DFT results

Compound, Space group, Method, Theoretical band gap E_g [eV]
AuGaSe2, P-6m2, PBE+D3(BJ), 0.00
BaSrZr2O6, P4/mmm, DFT (PBE), 3.32